Calculated properties

| Formula | Symmetry | Functional | Remark | Enthalpy of formation [eV atom⁻¹] |
|---|---|---|---|---|
| Ta-W-Ru compound TaW4Ru | Cmm2 | r²SCAN | - | 0.01 |
| SnSbTe3 | P21/m | HSE06 | doubtful: it includes the strain energy of another functional's geometry | -0.15 |
| ZnIn2O4 (zinc indium oxide) | R3m | SevenNet-l3i5+D3(BJ) (machine-learned potential) | - | -1.52 |
| Ca3LaPd2Zn4 | C2 | r²SCAN | - | -0.49 |